Calculated properties

According to r2SCAN, an In atom (with a share of the trapped electrons; neighbours O at 2.10, 2.21, 2.34 and 2.41 Å; nearest metal In at 2.98 Å; 2.09 Å from the defect) at an O vacancy holding one H (charge -1; as H on metal; the missing O was bonded to 2 Ga and 1 Zn; nearest metals In at 2.0 Å, In at 2.1 Å, In at 2.4 Å, Ga at 2.8 Å and Ga at 3.5 Å) in amorphous InGaZnO4 (remark: such values missed their lab check, which had only other elements; a learned potential made the glass; it may ionize in a larger cell; metals trap two of the electrons, and in HSE06 such forms are almost never as stable as charge +1; the sign means little, as η is near 1) has a ¹¹⁵In NQCC (C_Q) of 396 MHz and an asymmetry η<sub>Q</sub> of the quadrupole coupling tensor of 0.93.